First-principles data

r2SCAN + spin-orbit coupling gives Ag3RuBr2F6 (C2/m) an orbital magnetic moment of ruthenium with spins along [−0.13 0 1] of -0.015 Bohr magnetons and a Ru orbital moment for magnetization along the b axis of -0.004 Bohr magnetons. G0W0 from HSE06 gives mohite (Cu2SnS3) (single point on the HSE06 geometry) a calculated direct gap Eg^dir of 0.98 eV. DFT (r2SCAN) predicts that SrLa2Y (R-3m) has a nearest-neighbour La–Y distance of 3.68 Å and a closest Sr–Sr contact distance of 3.84 Å. r2SCAN + spin-orbit coupling predicts that Hf2CuGe4 (Cmcm) (remark: The undoped crystal's own electrons and holes change the coefficient by 10 μV/K or more up to 10²¹ per cm³ at 300 K, up to 10²¹ at 600 K and up to 10²¹ at 900 K, and the second set's often at heavier doping and lower temperature too. Those values hang on the overlap, and on giving electrons and holes the same relaxation time) has an intrinsic Seebeck coefficient at room temperature of 6 uV/K, an intrinsic Seebeck coefficient at 600 K of 9 uV/K and an intrinsic Seebeck coefficient at 900 K of 12 uV/K. DFT (r2SCAN) gives Ca2HfPt4Ge3 (P-4m2) an absolute value of eQV_zz/h at the hafnium nucleus of 361 MHz and a highest nuclear quadrupole resonance frequency of hafnium of 77.3 MHz. r2SCAN + spin-orbit coupling predicts that Ac3Al2CrO9 (P-3m1) has an orbital moment of Cr for c-axis magnetisation of -0.021 Bohr magnetons. r2SCAN with HSE06 band edges gives In on Zn's site in spinel ZnIn2O4 (Fd-3m) (in the growth that favours it most) (remark: further charges may be stable; Its formation energy is below zero at every Fermi level, so either the crystal takes up this defect in bulk, or a competing phase that would limit it isn't listed) a formation energy at the VBM for charge state 0 of -0.18 eV. DFT (r2SCAN) gives Ho3Pt (Pnma) a convex hull distance ΔE_hull of 3 meV per atom.